formula & symmetry & functional & remark & energy of mixing from Pd3Ag4 and Pd3Hg4 in the Immm structure [meV/atom] \\
\hline
intermetallic Pd$_{3}$AgHg$_{3}$ & C2/m, no. 12 & r²SCAN & doubtful: the cell and its end members may not have kept one structure & -38.84 \\